| Crystal | Space group | Case | lab value | Functional | Remark | Theoretical smallest valence-to-conduction band gap at the same k-point [eV] |
|---|---|---|---|---|---|---|
| beta-mercurous molybdate | P21/c | +1.6% uniaxial strain along [001] | - | r2SCAN+rVV10 | - | 2.116 |
| 2H-tungsten diselenide | - | -3% biaxial strain in the (0001) plane, other dimensions held | unstrained WSe2 (2H, P63/mmc): smallest direct gap = 1.73 eV | HSE06 hybrid DFT | doubtful: the step to a band edge, which was taken from another method's bands, may not hold here | 2.221 |
| HfSSe | - | isolated sheet, +1.6% uniaxial strain along a shortest lattice vector, other dimensions held | - | HSE06 hybrid DFT | - | 1.646 |
| rhombohedral ordered Cd0.5Zn0.5Te | R3m | at 0.5 GPa | - | DFT (PBEsol) | - | 0.770 |